Computed values

formula; case; method; remark; stable charge across the gap of Si0.25Ge0.75 [e]
O vacancy close to the SiO2/Si0.25Ge0.75(001) interface, with unstrained Si0.25Ge0.75; 0.4 Å from interface 2 on the Si0.25Ge0.75 side, site with 2 Si neighbors; hybrid DFT (HSE06); "one site in one model; shallow levels aren't counted"; 0.00